Computed values

[rev-vdW-DF2] monoclinic InSb3S2Te4 [Pm], -2% equibiaxial strain in (001): energy relative to the unstrained structure = 4.992 meV/atom, mean biaxial stress (tension positive) = -1.369 GPa
[vdW-DF] trigonal HfNbS2Te2 [P3m1]: average DOS within approximately ±0.2 eV of the Fermi level = 0.615 states/eV per atom